compound; system; method; remark; electronic energy of the third transition state relative to the separated reactants (Si-O forms and 3 H transfers) [kJ/mol]
reaction of H₃O⁺(aq) with the low-k SiOCH model cluster Si(OH)₃-CH₃ that hydrolyzes the Si–C bond; explicit solvation by 6 extra waters, 1 molar etchant, dissociative channel; ωB97M-V/SMD//B3LYP-D4; "this method missed its lab check; no saddle was found, so a constrained structure stands in for it; probably too high, as the hydronium must stay beside the bond"; 96.9